DFT results

Calculations on La5Ni2Cu5 [#12] with r2SCAN yield a resistivity times mean free path along worst axis of 25.9 ×10⁻¹⁶ Ω m².